Simulation summary

r2SCAN predicts that the vacancy–H complex (v$_\text{Si}$–H$_\text{i}$) in diamond cubic Si (charge -1, C3v symmetry, local vibrational mode: the highest of 2, mainly a stretch of Si-H) (remark: the ground state's spin is unsure) has a 1D anharmonic fundamental frequency along this mode of 2044 1/cm, a first-overtone band position including anharmonicity of 3978 1/cm, a ν$_{anh}$(0→1) with D replacing H of 1491 1/cm, a frequency ratio r = ω_H/ω$_D$ including anharmonicity of 1.371 and a relative anharmonic shift from the harmonic wavenumber of -4.8 %.
r2SCAN gives the C–H complex (C$_\text{O}$–H$_\text{i}$) in monoclinic HfO$_2$ in No. 14 (charge +1, at a 3-fold site of O, C1 symmetry, local vibrational mode: the highest of 3, mainly a stretch of C-H) a 1D anharmonic fundamental frequency along this mode of 3029 1/cm, a first-overtone band position including anharmonicity of 5946 1/cm, a ν$_{anh}$(0→1) with D replacing H of 2240 1/cm, a frequency ratio r = ω_H/ω$_D$ including anharmonicity of 1.352 and a relative anharmonic shift from the harmonic wavenumber of -3.6 %.
r2SCAN gives the Al–H complex (Al$_\text{Ga}$–H$_\text{i}$) in InGaZnO$_4$ in No. 10 (Ga and Zn ordered in rows, charge +1, C1 but nearly Cs symmetry, local vibrational mode: the highest of 4, mainly a stretch of O-H) a 1D anharmonic fundamental frequency along this mode of 3499 1/cm, a first-overtone band position including anharmonicity of 6831 1/cm, a ν$_{anh}$(0→1) with D replacing H of 2574 1/cm, a frequency ratio r = ω_H/ω$_D$ including anharmonicity of 1.360 and a relative anharmonic shift from the harmonic wavenumber of -4.5 %.
r2SCAN predicts that the H–N complex (H$_\text{i}$–N$_\text{i}$) in 4H-SiC in No. 186 (4H polytype, charge 0, Cs symmetry, local vibrational mode: the highest of 8, mainly a stretch of C-H) has a 1D anharmonic fundamental frequency along this mode of 2822 1/cm, a first-overtone band position including anharmonicity of 5500 1/cm, a ν$_{anh}$(0→1) with D replacing H of 2093 1/cm, a frequency ratio r = ω_H/ω$_D$ including anharmonicity of 1.348 and a relative anharmonic shift from the harmonic wavenumber of -4.8 %.
r2SCAN predicts that Na on Zn's site next to interstitial H in wurtzite ZnO in P63mc (charge 0, Cs symmetry, local vibrational mode: the highest of 4, mainly a stretch of O-H) has a 1D anharmonic fundamental frequency along this mode of 3396 1/cm, a first-overtone band position including anharmonicity of 6602 1/cm, a ν$_{anh}$(0→1) with D replacing H of 2508 1/cm, a frequency ratio r = ω_H/ω$_D$ including anharmonicity of 1.354 and a relative anharmonic shift from the harmonic wavenumber of -5.0 %.
r2SCAN gives the Ge–H complex (Ge$_\text{Al}$–H$_\text{i}$) in α-Al$_2$O$_3$ (charge 0, C3 symmetry, local vibrational mode: the highest of 2, mainly a stretch of Ge-H) a 1D anharmonic fundamental frequency along this mode of 2311 1/cm, a first-overtone band position including anharmonicity of 4586 1/cm, a ν$_{anh}$(0→1) with D replacing H of 1655 1/cm, a frequency ratio r = ω_H/ω$_D$ including anharmonicity of 1.397 and a relative anharmonic shift from the harmonic wavenumber of -1.8 %.